First-principles data

| Compound | Symmetry | Method | Remark | Energy relative to the composition-weighted average of Rb$_{2}$MgI$_{4}$ and Rb$_{2}$MgCl$_{4}$ in their I4/mmm forms [meV/atom] |
|---|---|---|---|---|
| Rb2MgI3Cl | Immm | PBEsol | doubtful: the cell and its end members may not have kept one structure | -9.401 |